When C at the Si site with added H near the interface between SiO2 and 4H-SiC(11-20) (0.9 Å into the 4H-SiC from interface 1) is calculated with HISS (remark: one site in one model; the same calculation in HSE06 missed its lab check), the (+1/-1) charge transition level above the VBM of 4H-SiC is 2.12 eV.